crystal	symmetry	case	functional	surface energy [J/m²]
layered perovskite Sr2RuO4	I4/mmm, No. 139	(001) facet	r2SCAN meta-GGA	0.78